[PET-OMat-S (machine-learned potential)] hexagonal intermetallic NiAuPd₃Ag (P6̄m2): elastic constant C44 = 8.67 GPa, Poisson's ratio (Hill average) = 0.423
[PET-OMat-S (machine-learned potential)] rhombohedral MgCr₃VTe₈ (magnesium chromium vanadium telluride) (R3m): elastic constant C44 = 13.04 GPa, Poisson's ratio (Hill average) = 0.323, longitudinal speed of sound in a polycrystal = 3.009 km/s, transverse speed of sound in a polycrystal = 1.537 km/s, elastic Debye temperature = 170.0 K